Calculated properties

| compound | symmetry | system | theory | remark | result |
|---|---|---|---|---|---|
| molybdenite (MoS2) | P63/mmc, no. 194 | carbon-carbon pair (CS–CS), 2H polytype, experimental lattice constants, charge state -2 | r²SCAN | - | 2-atom average of the Mo net atomic charge (Bader) at 1.8 Å from the defect center 1.38 e; Bader charge of one Mo atom 1.9 Å from the defect center 1.38 e; 11-atom average of the S net atomic charge (Bader) at 3.5 Å from the defect center -0.68 e |
| amorphous YAl | - | melt-quenched | r2SCAN on PBEsol geometries | even the perfect host changes shape in PBEsol, so it may not keep this structure; a learned potential made the glass | density of states at the Fermi level 0.74 states/(eV atom); energy above the Cmcm crystal 0.149 eV/atom |
| W | Im-3m, no. 229 | Al replacing W at the peak of the γ-surface path for a 1/2[1-11] displacement on (110) | RPBE on r2SCAN geometries | not checked against measurements | E_seg at the site nearest the fault plane, negative for binding -0.500 eV |
| Co on the Ni site at the Σ3 (112)[1-10] symmetric tilt grain boundary of CsCl-type NiAl | - | 2.49 solute atoms/nm² | LDA + Landauer transport | the same calculation in r2SCAN missed its lab check on pure metals' clean boundaries; the solute hardly binds there; the solute's site lies off the boundary plane; what a magnetic solute adds depends strongly on the functional; the functionals differ on the solute's moment; may not be converged; its magnetic state is unsure | spin-up areal resistance 0.691 fΩ m²; RA of the spin-down channel alone 0.691 fΩ m² |
| gaseous TiHCl | - | name: chlorohydridotitanium | ωB97M-V//ωB97X-D3(BJ) | a ground state's spin is unsure; spin-contaminated | anion relaxation energy (E_relaxed − E_neutral geometry) -0.05 eV |
| Br-atom loss on electron ionization of gaseous CH2BrI (products: CH2I⁺ + Br + 2 e⁻) | - | - | ωB97M-V//ωB97X-D3(BJ) | - | thermochemical onset at 0 K 11.05 eV |
| gas-phase reaction Si(NHiPr)(OMe)3 → Si(NH2)(OMe)3 + propene | - | - | ωB97M-V//PBE0-D3(BJ) | not checked against measurements | enthalpy of activation at 298 K (one step) 298.1 kJ/mol; Gibbs free energy of activation at 298 K and 1 bar (one step) 301 kJ/mol; Gibbs free energy of activation at 500 K and 1 bar (one step) 302 kJ/mol; Gibbs free energy of activation at 700 K and 1 bar (one step) 303 kJ/mol |
| MoO2 on the (110) surface of molybdenum precovered with 10.7 oxygen atoms per nm² | - | cell cross-section 1.12 nm^2 | optB88-vdW//rev-vdW-DF2 | the same calculation in rev-vdW-DF2 missed its lab check on clean surfaces; the layer rearranges into a higher form than its reference, and a lower one may exist; an adsorbed state may be short-lived; the layer has a lower arrangement that the search missed | weakening of adsorption relative to the clean surface (positive if weaker) 2.18 eV |
| freestanding (010)-oriented monoclinic HfO2 (P21/c) thin film with a thickness of 6 cation layers | - | 2 HCl adsorbed on each surface per 26 Å² cell | HSE06 on r2SCAN+rVV10 geometries | not checked against measurements; sensitive to the arrangement of H; the k-mesh can miss a band edge | bulk-referenced electron affinity (average of the two surfaces) 3.53 eV |
| single Ni atom on free-standing 1H-MoS2 monolayer with a double O_S substitution at one S column | - | - | rev-vdW-DF2 on r2SCAN+rVV10 geometries | not checked against measurements; assumes that the spin changes freely | penetration barrier through the sheet from the landing site 3.59 eV |
| an isolated pair of neutral Cl and Rh atoms | - | lowest electronic state found, positive if the Rh end is positive | scalar-relativistic r2SCAN | - | permanent dipole moment (PDM) at R = 1.2 Å 0.86 D; permanent dipole moment (PDM) at R = 1.3 Å 1.13 D; permanent dipole moment (PDM) at R = 1.4 Å 1.25 D; permanent dipole moment (PDM) at R = 1.5 Å 1.38 D; permanent dipole moment (PDM) at R = 1.6 Å 1.58 D; permanent dipole moment (PDM) at R = 1.8 Å 2.25 D |
| AlN (wurtzite), La content 16.7% of cation sites | - | (0001) film, εxx = εyy = +2%, single SQS cell (Al40La8N48) | r2SCAN+rVV10 | the same calculation in HSE06 missed its lab check | calculated bandgap (counting any defect levels) 2.8 eV |
| gas-phase reaction MoCl5 → MoCl4 + Cl | - | - | CCSD(T)//PBE0-D3(BJ) | - | molar enthalpy of reaction at 298 K 174.6 kJ/mol |
| BN | F-43m, no. 216 | arsenic dopant on a boron site (AsB), net charge +2 e | PBEsol | from a small supercell, whose images affect the defect strongly | shortest As–N distance around As (×4) 1.74 Å; k_stretch(As–N) for the 4 nearest N atoms 26.6 eV/Å² |
| atomic O adsorbate/Pt(111) system | - | - | RPBE//rev-vdW-DF2 | the same calculation in rev-vdW-DF2 missed its lab check | formation energy with H2O(g) and H2(g) as reference states 1.54 eV |
| amorphous InGaZnO4 (cooled at 270 K/ps) | - | In atom (bonded to 5 O; 3.19 Å from the defect) at interstitial H (charge -1; as H on metal; nearest metals Zn at 1.6 Å, In at 1.8 Å, Ga at 2.5 Å, Zn at 3.0 Å and In at 3.2 Å) | r²SCAN | such values missed their lab check, which had only other elements; a learned potential made the glass; usually not the lowest form at this charge | ¹¹⁵In C_Q 270 MHz; asymmetry ηQ of the quadrupole coupling tensor 0.71 |
| the gas-phase dissociative electron attachment e⁻ + SnH2(CO) → SnH(CO) + H⁻ | - | - | B2GP-PLYP-D3(BJ)//ωB97X-D3(BJ) | not checked against measurements | thermochemical onset at 0 K 1.95 eV |
| single copper adatom on the (0001) surface of ruthenium whose outermost layer is 25 at.% copper | - | - | RPBE | the same calculation in r2SCAN+rVV10 missed its lab check on metal adatoms; the added element's arrangement is assumed | energy of adsorption from the free atom (negative for stable adsorption) -2.735 eV |
| am-Ga2O3 | - | Ga atom (with a share of the trapped electrons; neighbours O at 1.88, 1.94 and 1.95 Å; nearest metal Ga at 2.41 Å; 3.75 Å from the defect) at interstitial H (charge -1; as a hydroxyl; nearest metals Ga at 2.2 Å, Ga at 2.7 Å, Ga at 3.0 Å, Ga at 3.2 Å and Ga at 3.3 Å) | r²SCAN | a learned potential made the glass; metals trap two of the electrons, and in HSE06 such forms are almost never as stable as charge +1; includes a lasting rearrangement of the glass | additional s electron count in the atom's sphere compared with its defect-free value 0.16 |
| Si•(Si₂Ge) dangling bond near the HfO2/SiO2/Si0.75Ge0.25(001) interface with the Si0.75Ge0.25 held to the Si in-plane lattice | - | distance into Si0.75Ge0.25 from interface 1: 0.5 Å (upper (001) face of Si0.75Ge0.25, SiO2 overlayer) | TASK | one site in one model; the same calculation in HSE06 failed its lab check on Si and SiC | ε(0/-1) − E_VBM, Si0.75Ge0.25 0.31 eV |
| gaseous SnMeF | - | name: fluoro(methyl)tin | ωB97X-D3(BJ) | - | R_Sn–C 2.163 Å; R_Sn–F 1.954 Å; bond angle ∠(C–Sn–F) 93 ° |
| loss of one H atom from adsorbed CH2C(O)CHC(C)O to the Rh(211) surface, leaving CHC(O)CHC(C)O* and H* | - | - | optB88-vdW//rev-vdW-DF2 | the same calculation in rev-vdW-DF2 missed its lab check | energy barrier for the surface reaction from the adsorbed initial state 0.99 eV |
| OH-terminated a-Al2O3 with 5.4 HF/nm² adsorbed (rearranged structure) | - | removal of one surface atom as AlF3(g), 1.11 nm^2 surface supercell | r2SCAN+rVV10 | not checked against measurements; a rebuilt layer, which a real surface needn't reach; an upper bound; one patch of a glass that a learned potential made | E_rem, lowest value among the sites found, any ligands sourced from the surface 3.75 eV |
| single Na atom on freestanding 1T-PtSe2 monolayer with one Se vacancy in the top Se layer | - | landing site when arriving from above | r2SCAN+rVV10 | this method missed its lab check | height above the mid-plane of the sheet 2.19 Å |
| methylated amorphous SiO2 (a model of SiOCH), with 2.8 Si-CH3 and 1.4 OH per nm², carrying the product of O-H* + Ru(cymene)(chd) → O-Ru(cymene)(chd·H)* | - | reaction Ru(cymene)(chd·H)* + H2 → Ru(chd·H)(H2)* + cymene (with further changes of bonds), simulation cell cross-section 1.45 nm² | rev-vdW-DF2//r2SCAN+rVV10 | not checked against measurements; one patch of a glass that a learned potential made; other bonds change too; the slab may have a lower form | ΔE, separated reactants → adsorbed products 0.49 eV; ΔE_rxn (separated reactants → separated products) 1.18 eV; gaseous product desorption energy 0.68 eV |
| gaseous CaI | - | name: calcium monoiodide | binary-encounter-Bethe (BEB) theory on Hartree-Fock orbitals with an ωB97M-V threshold | not checked against measurements | total electron ionization cross section at 8 eV 1.31 Å²; total electron ionization cross section at 10 eV 2.48 Å²; total electron ionization cross section at 12 eV 4.39 Å²; total electron ionization cross section at 15 eV 6.69 Å²; total electron ionization cross section at 20 eV 8.99 Å²; total electron ionization cross section at 30 eV 10.8 Å² |
| reaction of MoF5 with HI to form MoF4I and HF in the gas phase | - | - | transition-state theory with Eckart tunneling on PBE0-D3(BJ)//ωB97X-D3(BJ) | the same calculation in ωB97M-V missed its lab check on rates | log10 rate constant (cm3 molecule-1 s-1, 100 °C, high-P limit) -15.0; log10 rate constant (cm3 molecule-1 s-1, 200 °C, high-P limit) -14.7; log10 rate constant (cm3 molecule-1 s-1, 300 °C, high-P limit) -14.4; log10 rate constant (cm3 molecule-1 s-1, 400 °C, high-P limit) -14.2 |
| gaseous Ru(NH2)2 | - | name: diamidoruthenium | ωB97M-V//ωB97X-D3(BJ) | not checked against measurements; a structure keeps a stray imaginary mode | negative-ion vertical detachment energy 1.21 eV |
| beta-Si3N4 | P63/m | Ge on Si's site next to interstitial H, in its lowest form at each charge | HSE06 | not checked against measurements | lowest of the three principal elastic dipole components, charge +1, Fermi level pinned to the VBM (positive = lattice dilation) 8.5 eV; intermediate principal component of the defect elastic dipole in charge state +1, Fermi energy at the valence-band maximum, positive for a defect that expands the host 9.4 eV; largest principal elastic dipole component, q = +1, Fermi level referenced to and set at the VBM (positive sign for lattice dilation) 10.9 eV |
| (2×1)-reconstructed Si(100) surface with each dimer capped by one NH2 and one H and all NH2 on the same side of the row | - | band of the antisymmetric N-H stretch of NH2 bonded to Si (one mode per cell) at the reacting site after the step N-H* + SiMe3(NMe2) → N-SiMe3* + HNMe2, supercell cross-section 1.2 nm² | PBEsol | the product may have lower forms | ω_harm 3470 cm⁻¹ |
| Mo2N | I41/amd, no. 141 | manganese impurity atoms dissolved, element-rich limits at μi = μi(pure element) or where a vacancy formation energy reaches zero, other compounds neglected | optB86b-vdW on r2SCAN geometries | the same calculation in r2SCAN missed its lab check; the host's order may not be its lowest; the perfect host can distort, which makes this less sure; may not be converged with the cell's size; this route is in doubt | equilibrium activation energy for diffusion by the Mo vacancy mechanism, relative to its most stable site (Mo-rich limit) 2.93 eV; N-rich equilibrium activation enthalpy of diffusion via V_Mo, with its most stable site as the zero of energy 2.67 eV |
| MgO | - | phosphorus dopant on an oxygen site (PO), total spin moment of 1 μB in the +4 charge state and 0 μB in the +3 charge state | DD-r2SCAN | it has rearranged away from the named sites; one charge is never the lowest (negative U); an unsure charge correction; such values missed their lab check | full width at half maximum of the emission band at 0 K for electron capture at charge +4 0.74 eV; emission bandwidth at 0 K for hole capture by a center of charge +3 0.69 eV |